Computed values

With rev-vdW-DF2, we obtain for SiClN(C(CH₃)(NCH₃))(CH₃) on Si-terminated NiSi₂(111) a shortest bond from adsorbate N to surface Si of 1.90 Å, a shortest bond from adsorbate Si to surface Ni of 2.23 Å, a shortest bond from adsorbate Si to surface Si of 2.28 Å, a longest C-N bond length within the adsorbate of 1.47 Å, a C-C bond length within the adsorbate of 1.50 Å and a N-Si bond length within the adsorbate of 1.81 Å.